First-principles data

crystal & symmetry & case & functional & remark & result \\
\hline
Ni$_2$MnSi & No. 225 & - & DFT (r2SCAN) & - & electronic DOS in a window of about ±0.2 eV centered on the Fermi energy 0.518 states/eV per atom; average v$_F$ 5.194 10⁵ m/s; spin polarisation in the vicinity of the Fermi level -25.46 %; largest atomic spin magnetic moment 3.677 μ_B \\
PdCo2Ni & P21/m & - & DFT (PBEsol) & - & electronic DOS in a window of about ±0.2 eV centered on the Fermi energy 0.968 states/eV per atom; spin polarisation in the vicinity of the Fermi level -67.40 %; largest atomic spin magnetic moment 1.738 μ_B \\
Hf$_2$Ge$_2$TeO & No. 99 & - & DFT (r2SCAN) & - & electronic DOS in a window of about ±0.2 eV centered on the Fermi energy 0.128 states/eV per atom \\
Au$_2$O$_2$Se & No. 139 & lattice fixed to that of Bi$_2$O$_2$Se & DFT (PBEsol) & doubtful & electronic DOS in a window of about ±0.2 eV centered on the Fermi energy 0.597 states/eV per atom \\
TaVC$_2$ & No. 187 & - & DFT (PBEsol) & - & electronic DOS in a window of about ±0.2 eV centered on the Fermi energy 0.438 states/eV per atom; average v$_F$ 4.282 10⁵ m/s; arithmetic mean of the Voigt and Reuss shear moduli 147.2 GPa; Young's modulus (Voigt–Reuss–Hill average) 383.3 GPa; elastic stiffness constant C$_{11}$ 576.4 GPa; elastic stiffness constant C$_{12}$ 187.2 GPa \\
WNbS$_4$ & No. 8 & +2% (100) biaxial strain, out-of-plane dimension fixed & DFT (LDA) & - & electronic DOS in a window of about ±0.2 eV centered on the Fermi energy 0.425 states/eV per atom \\
NaAgO & No. 123 & at p = 2.5 GPa & DFT (LDA) & doubtful & electronic DOS in a window of about ±0.2 eV centered on the Fermi energy 0.071 states/eV per atom \\
Ru$_2$LaCaO$_6$ & No. 225 & lattice fixed to that of BaLaRu$_2$O$_6$ & DFT (PBE) & - & electronic DOS in a window of about ±0.2 eV centered on the Fermi energy 0.490 states/eV per atom; spin polarisation in the vicinity of the Fermi level -51.08 %; largest atomic spin magnetic moment 1.252 μ_B \\
beta-Sn-type InSb & - & ε$_{biax}$ = -1% in the (001) plane & DFT (PBEsol) & - & electronic DOS in a window of about ±0.2 eV centered on the Fermi energy 0.396 states/eV per atom; average v$_F$ 12.12 10⁵ m/s; strain energy 1.972 meV atom⁻¹; average in-plane stress (tensile positive) -1.222 GPa \\
VW$_2$ZrSi$_4$ & No. 25 & at p = 4 GPa & DFT (r2SCAN) & - & electronic DOS in a window of about ±0.2 eV centered on the Fermi energy 0.459 states/eV per atom \\
PtNiGe2 & Pmc21 & +1.2% uniaxial strain along [010] & DFT (r2SCAN) & - & electronic DOS in a window of about ±0.2 eV centered on the Fermi energy 0.269 states/eV per atom \\
Zn$_2$Pd$_2$Y$_3$Li & No. 166 & - & WC & - & electronic DOS in a window of about ±0.2 eV centered on the Fermi energy 1.052 states/eV per atom \\
ReWS$_4$ & - & isolated sheet & DFT (PBE) & - & electronic DOS in a window of about ±0.2 eV centered on the Fermi energy 0.521 states/eV per atom \\
Co$_4$MoTi & No. 216 & - & DFT (PBE) & - & electronic DOS in a window of about ±0.2 eV centered on the Fermi energy 1.731 states/eV per atom \\
Mo$_4$Se$_3$ & No. 166 & - & optB88-vdW & - & electronic DOS in a window of about ±0.2 eV centered on the Fermi energy 0.636 states/eV per atom \\
Al$_2$CuAg & No. 99 & uniaxial strain ε = -3% along [100] & DFT (PBEsol) & - & electronic DOS in a window of about ±0.2 eV centered on the Fermi energy 0.364 states/eV per atom; axial stress under uniaxial loading (tensile positive) -3.550 GPa \\